Crystal	Symmetry	System	Theory	Result
ordered SnS$_{0.5}$Se$_{1.5}$	P3m1	neutral antisite selenium on the tin sublattice (SeSn) (next to 6 Se), 24-atom cell	PBE+D3(BJ)	avg. 1NN radial relaxation around the defect (+ outward, − inward) -0.033 angstrom; largest displacement magnitude among host-lattice atoms 0.038 angstrom
HfZrCN(11$\bar{2}$0) slab	R3m	9.7 Å film	r2SCAN	WF 3.08 eV
rock-salt sodium fluoride(001) slab	-	4.7 Å film	rSCAN	VBM depth below vacuum 7.26 eV
β-ruthenium tetraphosphide	P$\bar{1}$	cobalt substituting for ruthenium (CoRu) (site 1 of 2), 1 in 6	PBE	net spin magnetic moment per cell 1 Bohr magnetons; maximum local spin moment 0.589 Bohr magnetons